Calculated properties

the reaction Ru(acac)3* → Ru(CH3C(O)CHC(CH2)O)(acac)2* + H* on Ru(0001) precovered with 5.0 H per nm² (1.59 nm² cell, acac: acetylacetonate) was studied in harmonic transition-state theory on rev-vdW-DF2 (remark: this method missed its lab check on clean surfaces' barriers; the search may have missed a lower arrangement of the layer; any barrier to entering the layer is left out; may be too fast, as any rise to the separated fragments isn't counted), where its log10 of the reactive sticking coefficient at 300 °C, neglecting site blocking by the layer equals 0.0. the bond-breaking step NH3* → NH2* + H* on carbon-precovered molybdenum (321), 9.0 C nm⁻² (A = 1.11 nm²) was studied in harmonic transition-state theory on RPBE//rev-vdW-DF2 (remark: the surface itself rearranges; the search may have missed a lower arrangement of the layer; may include a further rebuilding of the surface; any barrier to entering the layer is left out), where its log10 of the reactive sticking coefficient at 300 °C, neglecting site blocking by the layer equals -5.0.